Simulation summary

| Compound | Space group | Case | Functional | Remark | Result |
|---|---|---|---|---|---|
| Ca4MgSi2N6 | Fddd, #70 | point defect Nd_Ca, Wyckoff position 16g (0.12, 0.12, 0.29) | r2SCAN with HSE06 band edges | further charges may be stable | number of unpaired electrons outside 4f shells in charge state +1 0.00; number of unpaired electrons outside 4f shells in charge state 0 1 |
| DyOF | R-3m | Dy vacancy | r2SCAN with HSE06 band edges | further charges may be stable | number of unpaired electrons outside 4f shells in charge state +3 0.00; number of unpaired electrons outside 4f shells in charge state +2 1; number of unpaired electrons outside 4f shells in charge state +1 0.00; number of unpaired electrons outside 4f shells in charge state 0 1; number of unpaired electrons outside 4f shells in charge state -2 1; number of unpaired electrons outside 4f shells in charge state -3 0.00 |
| TiSnO4 | Cm | Tm on Sn's site, site 2a at 0.68 0 0.15 | r2SCAN with HSE06 band edges | - | number of unpaired electrons outside 4f shells in charge state +1 0.00; number of unpaired electrons outside 4f shells in charge state 0 1; number of unpaired electrons outside 4f shells in charge state -1 0.00 |
| Rb2TbScTe4 | P2/m | Rb on Tb's site | r2SCAN+rVV10 with HSE06 band edges | further charges may be stable | number of unpaired electrons outside 4f shells in charge state -1 1; number of unpaired electrons outside 4f shells in charge state -2 0.00 |